Simulation summary

## α-cristobalite SiO2(101) terminated by 4.9 non-geminal single silanol groups per nm², reaction O-Mn(EtCp)* + H2 → O-MnH* + EtCpH (co-reactant's ligand exchange; following O-H* + Mn(EtCp)2 → O-Mn(EtCp)* + EtCpH; the grafted Mn is bonded to one O and one OH of the surface), 1.63 nm² supercell
transition-state theory on r2SCAN+rVV10 results
remark: this method missed its lab check on barriers; the products lie above the transition state
log10 of the rate of crossing the barrier in s⁻¹ (from the gas at 1 Torr, per free site, 100 °C): -9.3
log10 of the rate of crossing the barrier in s⁻¹ (from the gas at 1 Torr, per free site, 200 °C): -6.5
log10 of the rate of crossing the barrier in s⁻¹ (from the gas at 1 Torr, per free site, 300 °C): -4.7
log10 of the rate of crossing the barrier in s⁻¹ (from the gas at 1 Torr, per free site, 400 °C): -3.5